Computed values

When Li3Cd2In3 [R3m] is calculated with r2SCAN, the density is 5.96 g/cm³, the energy above competing phases is 60 meV/atom, the cohesive energy is 2.00 eV/atom and the states at Fermi level is 0.25 per eV per atom.

When MgCrB₄ [Pbam] is calculated with PBEsol, the net magnetic moment is 0.00 μB per atom.

We ran r2SCAN on Fe8Al2Ge [C2/m] and found that its net magnetic moment is 1.83 μB per atom.

We ran r2SCAN on the (103) face of ordered NiGe₀.₇₅Si₀.₂₅ [P2₁/m] (spin-paired calculation) and found that its work function is 4.76 eV.